First-principles data

ωB97M-V/SMD//B3LYP-D4 run on second transition structure in the aqueous cleavage of the Zr-O bond of Zr(OH)3-OZr(OH)3 (a cluster model of ZrO2) by HF2⁻ in the presence of NH4⁺, 3 further explicit waters, etchant at 1 mol/L, its parts already together, a path on which the metal first binds the new group; at this point: Zr-F forms and Zr-O breaks finished: Wiberg index of the scissile Zr–O bond to the leaving group = 0.99, IAO-derived charge of the zirconium center = 1.72 e, IAO charge q(O) of the leaving atom = -0.82 e, Zr-F Wiberg bond order (forming bond) = 0.11